Computed values

Al₂Cu₂SSe₃ [C2] by DFT (PBEsol) => bulk modulus 78 GPa
A15 triniobium aluminide [Pm3̄n], Lu_{Nb} defect, dopant: Lu, 4.17% by r2SCAN meta-GGA => density of states within about 0.4 eV of the Fermi energy 1.090 states/eV per atom
Al₉Ag₂Ca₃ [C2/m], neutral Nᵢ defect, supercell of 28 atoms by rSCAN => density of states within about 0.4 eV of the Fermi energy 0.246 states/eV per atom
CdH2F4 [Fddd] by HSE06 hybrid DFT => calculated density 4.284 g/cm³, mean distance to the closest neighbouring atom 1.307 Å, lattice parameter a 5.553 Å, lattice parameter b 10.02 Å, cell length c 10.61 Å, average distance between Cd and its 8 nearest neighbours 2.350 Å
PtIrMg₄Si₂ [P6̄m2], (112̄0) slab, film thickness 6.3 Å by r2SCAN meta-GGA => mean distance to the closest neighbouring atom 2.572 Å, film thickness t from the outermost nuclear positions 4.780 Å, shortest interatomic distance d_min 2.297 Å
Sc₃S₂ [R3̄c], (0001) slab, film thickness 8.8 Å by DFT (PBEsol) => surface energy 1.37 J m⁻²
Ru5Ni2Pt [Cm] by SOGGA11 (remark: doubtful: it includes the strain energy of another functional's geometry) => enthalpy of mixing ΔH_mix from the C2/m end members Ru₅Pt₃ and Ru₅Ni₃ -7.320 meV atom⁻¹
Mo₂WGe₄Si₂ [Fmm2], C_{Ge} defect (next to 4 Ge, 2 Mo, 1 Si and 3 W), dopant: C, 8.33% by r2SCAN meta-GGA => lattice parameter a 4.587 Å, lattice parameter b 8.142 Å, cell length c 13.82 Å, mean dopant–neighbour distance over the 10 closest atoms 2.684 Å, per-atom volume change ΔV/V_0 -1.103 %
CdV₂Cl₆ [C2/m] by r2SCAN+rVV10 (remark: not the ground state) => largest on-site spin moment 2.619 μB
Ga₂TiZr₂ [P4/mbm], (101) slab, film thickness 9.9 Å by r2SCAN meta-GGA (remark: doubtful) => electron work function 3.64 eV
MnScGe [P6̄2m], (101̄0) slab, film thickness 22.6 Å by DFT (PBEsol) => mean distance to the closest neighbouring atom 2.557 Å, film thickness t from the outermost nuclear positions 21.41 Å, shortest interatomic distance d_min 2.437 Å
scandium(III) sulfide [Fddd], (001) slab, film thickness 10.9 Å by DFT-LDA (remark: doubtful: it includes the strain energy of another functional's geometry) => surface energy 0.68 J m⁻²
Sc₅MgSe₆ [C2/m], (010) slab, film thickness 17.2 Å by DFT (PBEsol) => density of states within about 0.2 eV of the Fermi energy 0.553 states/eV per atom
In₃Ti [I4/mmm], (100) slab, film thickness 4.2 Å by r2SCAN+SOC => surface energy 1.04 J m⁻²
In₂Pd₇Ba₃ [C2/m], (100) slab, film thickness 4.7 Å by HSE06 hybrid DFT (remark: doubtful: it includes the strain energy of another functional's geometry) => surface energy 0.77 J m⁻²
AlZr₃N, film, in (110) orientation,, thickness ≈ 10 Å, Ga substituted for the outermost Al by HISS => electron work function 3.24 eV